DFT results

crystal	case	functional	remark	abs(E_vac(top face) − E_vac(bottom face)) [eV]
a free-standing (111) film of 4 cation layers cut from brookite (Pbca) TiO2	indexed on a 9.2 × 5.4 × 5.1 Å cell, with 4 HF taken up on each face per 74 Å² cell	LDA on r2SCAN+rVV10 geometries	not checked against measurements; sensitive to the arrangement of H	0.01